Simulation summary

crystal, space group, system, method, remark, result
monoclinic N5Nb4Ti, C2/m, -, PBEsol, -, mean atomic volume 10.3 Å3/atom
orthorhombic Pb7Sc3, Cmmm, -, HSE06, -, mean atomic volume 26.4 Å3/atom
tetragonal AlCaNi2, P4/mmm, -, RPA@r2SCAN, -, ΔHf -0.19 eV per atom
rhombohedral Au2C3Ga2, R3m, -, PBEsol, -, ΔHf 1.10 eV per atom
infinite-layer LaNiO2, -, +0.8% [001] uniaxial strain, MACE-MPA-0 (machine-learned potential), -, strain energy 0.374 meV atom⁻¹; uniaxial normal stress (compression negative) 1.073 GPa
Cu2ZnGeTe4, I-42m, +1.12% shear strain between [001] and [100], PBEsol, -, strain energy 0.366 meV atom⁻¹; shearing stress 0.382 GPa
hexagonal O2Si, P6322, -1.6% [11-20] uniaxial strain, PBEsol, doubtful: two programs disagree under PBEsol, harmonic average of the effective mass of holes over crystal directions 1.673 mₑ; uniaxial normal stress (compression negative) -1.094 GPa
monoclinic AgCu2O10S2, C2/m, external pressure of 2.5 GPa, r²SCAN, -, volumetric strain -4.910 %